According to r2SCAN + spin-orbit coupling, holes in SrNb2O11P2 [R-3m, #166] has a Seebeck coefficient at 300 K (doping 1e+18 per cm³) of 752 μV/K, a Seebeck coefficient at 300 K (doping 1e+19 per cm³) of 554 μV/K, a Seebeck coefficient at 300 K (doping 1e+20 per cm³) of 356 μV/K and a Seebeck coefficient at 300 K (doping 1e+21 per cm³) of 157 μV/K.